We ran r2SCAN+rVV10//rev-vdW-DF2 on N2O* → NO* + N* on Mo(110) precovered with 2.7 CH2CHCH2/nm² (1.12 nm² of surface per periodic cell) (remark: the same calculation in rev-vdW-DF2 missed its lab check on clean surfaces' barriers; the clean surface's value is doubtful) and found that its ΔETS relative to the clean surface (gas-phase reference for both) is -0.25 eV.
When the N_Sb defect in GaSb (1 × 10²⁰ neutral defects per cubic centimeter) is calculated with PBEsol (partly with r2SCAN force constants) + T-matrix and Boltzmann transport (remark: the same calculation in r2SCAN missed its lab check; the host's gap nearly or wholly closes in this functional; sensitive to a small gap between the defect's levels), the relative lowering of the 300 K lattice thermal conductivity is 37 % and the increase in inverse thermal conductivity at 300 K is 20 m K/kW.
When the adsorbed product of the step N-H* + Zr(NMe2)4 → N-Zr(NMe2)3* + HNMe2 on α-cristobalite SiO2(101) with 4.9 NH2 per nm² (coverage 0.61 per nm²) is calculated with r2SCAN on r2SCAN+rVV10 geometries (remark: one of several forms of this termination; the surface is metastable, as it has a lower form; the product may have lower forms), the adsorbate-induced vacuum level shift relative to the adsorbate-free surface is 0.34 eV.
When an O atom (bonded to 2 In and 1 Ga; 3.83 Å from the defect) at an O vacancy (charge +2; the missing O was bonded to 2 In and 2 Ga; nearest metals Ga at 2.3 Å, In at 2.4 Å, Ga at 2.4 Å, In at 2.4 Å and Ga at 3.3 Å) in amorphous In-Ga oxide (In:Ga = 1:2) is calculated with DFT (r2SCAN) (remark: not checked against measurements; a learned potential made the glass; without the cell's charged background, about 0.2 eV higher per unit of positive charge; with the core hole its sign may differ), the initial-state oxygen 1s core-electron binding energy minus its mean value in the film without defects is -0.10 eV and the defect-induced initial-state shift in the O 1s binding energy of the same atom is 0.25 eV.
When N on O's site next to Y on Zr's site in monoclinic ZrO2 (space group P21/c) (charge +1, spin 1/2, on the O site with 3 Zr at a mean 2.09 Å, about C1 symmetry) is calculated with PBEsol on HSE06 geometries, the total net spin on nitrogen atoms is 0.70 electrons, the total net spin on oxygen atoms is 0.28 electrons, the total net spin on yttrium atoms is 0.00 electrons and the total net spin on zirconium atoms is 0.02 electrons.
We ran r2SCAN+rVV10 on the band of the skeletal bend at La bonded to eight O (mixed with the Hf-O stretch of OH bonded to Hf and two La; bend of OH bonded to three La; one mode per cell) at the reacting site after the step O-H* + HfCl4 → O-HfCl3* + HCl on hydroxylated hexagonal La2O3(0001), with 10.0 OH per nm² (1.2 nm² cell) (remark: one of several forms of this termination; the product may have lower forms) and found that its share of the assigned vibration in the band is 30 %.
We ran DFT (r2SCAN) on interstitial H next to interstitial H in alpha-quartz GeO2 (space group P3121) (charge 0, C2 symmetry) and found that its H–H bond length at the defect is 0.736 Å and its total spin magnetic moment is 0 μB.
We ran rev-vdW-DF2 on SiH4* dissociation to SiH3* + H* over Si-precovered, Si-terminated NbSi2(10-12) (13.7 adatoms/nm²) (1.53 nm² of surface per periodic cell) (remark: the layer has a lower arrangement that the search missed) and found that its Si-H bond length in the transition state (breaking bond) is 1.68 Å, its ν‡ (magnitude of the imaginary frequency, fixed slab) is 284 cm-1, its net charge on the adsorbate at the saddle point (Bader partitioning) is -0.27 e and its zero-point energy correction to the forward activation energy is -0.06 eV.